- TiTaNb2 (Fm-3m): r2SCAN meta-GGA volume 17.8 Å^3/atom
- nickel tantalate (Pbcn): r2SCAN meta-GGA frequency of the lowest-lying optic mode at the zone centre 28 cm⁻¹
- Al2Ge2O7 (C2/c): HSE06 hybrid DFT magnetic moment 0.00 μ_B/atom
- Y2InThN2 (P63/mmc), (10-12) surface: GGA-PBEsol WF 2.82 eV
- La5CuCd2 (I4/mcm): GGA-PBEsol ΔH_f -0.12 eV/atom
- BaSn3S4 (R3), (11-20) face: r2SCAN+rVV10 surface energy 0.41 J/m²
- Mg2AlC (R-3m): r2SCAN meta-GGA ΔH_f -0.05 eV/atom
- WRu (P4/mmm): r2SCAN meta-GGA mass density 16.06 g/cm³, formation energy with respect to competing phases 120 meV per atom, atomization energy per atom 7.05 eV/atom, total density of states (TDOS) at E_F 0.95 per eV per atom
- Hg2CdZnS4 (I-42m), temperature: 600, bands: hse06, carriers: holes, doping: 19: phonons at Γ and the response to a field (r2SCAN+rVV10) ε_s (AMSET input) 14.9, effective polar optical phonon energy 21 meV
- SnGe2Te3 (P3m1): Boltzmann equation in r2SCAN+rVV10 (remark: without scattering by electrons) average lattice thermal conductivity at room temperature from the Boltzmann transport equation with r2SCAN 1.38 W/(m·K)
- Cu3MoO6 (Pa-3), temperature: 300: r2SCAN+U Γ_4ph/Γ_total of heat-carrying phonons at room temperature (r2SCAN+U, BTE) 17.0 %, Λ_50 (r2SCAN+U phonon BTE, 300 K) 58.8 nm
- Tl2La2GeSiO8 (P21): r2SCAN meta-GGA bulk modulus B_0 100 GPa